Computed values

We ran LDA on LiRhS$_{2}$ (R$\bar{3}$m) (remark: doubtful: it includes the strain energy of another functional's geometry) and found that its formation energy from the elements is -0.9 eV atom⁻¹.
We ran MACE-MPA-0 (machine-learned potential) on HfZrGe2As2 (P4mm) and found that its formation energy from the elements is -0.7 eV atom⁻¹.
We ran LDA on CaMn3O6 (R3) (remark: doubtful: it includes the strain energy of another functional's geometry) and found that its formation energy from the elements is -2.3 eV atom⁻¹.
When Ac$_{4}$N$_{2}$Te$_{3}$ (C2/m) is calculated with PBEsol, the formation energy from the elements is -1.5 eV atom⁻¹.
We ran OFR2 on LaCo2GeP (I4mm) (remark: doubtful: it includes the strain energy of another functional's geometry) and found that its formation energy from the elements is -0.8 eV atom⁻¹.
We ran AM05 on TiPdGe (P$\bar{6}$2m) and found that its formation energy from the elements is -0.8 eV atom⁻¹.
We ran LDA on Cd$_{3}$SSe$_{2}$ (P3m1) and found that its formation energy from the elements is -0.6 eV atom⁻¹.
When Zr3Ti3Ge2P (P-62m) is calculated with BEEF-vdW, the formation energy from the elements is -0.9 eV atom⁻¹.
We ran AM05 on Tl$_{2}$Ga$_{2}$AlAs$_{5}$ (R3m) (remark: doubtful: it includes the strain energy of another functional's geometry) and found that its formation energy from the elements is -0.1 eV atom⁻¹.
When KCuAl$_{2}$Se$_{4}$ (I$\bar{4}$) is calculated with PET-MAD-S 1.6+D3(BJ) (machine-learned potential), the formation energy from the elements is -0.9 eV atom⁻¹.
We ran optB88-vdW on Hf$_{2}$BSe (R3m) and found that its formation energy from the elements is -1.0 eV atom⁻¹.
We ran PBEsol on Y2CoZnC (P4/mmm) and found that its formation energy from the elements is -0.4 eV atom⁻¹.
When ordered NiGa$_{0.5}$Al$_{0.5}$ (P4/mmm) is calculated with PET-OMat-S (machine-learned potential), the formation energy from the elements is -0.5 eV atom⁻¹.
We ran LDA on Heusler VNi2Sn (Fm-3m) and found that its formation energy from the elements is -0.2 eV atom⁻¹.
We ran RPA@r2SCAN on TiTaAgC (R3m) and found that its formation energy from the elements is -0.4 eV atom⁻¹.
When K$_{2}$HgSe (Fm$\bar{3}$m) is calculated with vdW-DF, the formation energy from the elements is -1.1 eV atom⁻¹.